Calculated properties

| formula | case | theory | remark | ¹⁷O quadrupole coupling C_Q (eQV_zz/h) [MHz] |
|---|---|---|---|---|
| InGaZnO4 (amorphous, quench rate = 270 K/ps) | O atom (bonded to 1 In and 2 Ga at 1.80 to 2.05 Å), undefected host, quenched structure no. 4 | HSE06 on r²SCAN geometries | such values missed their lab check; a learned potential made the glass | 4.73 |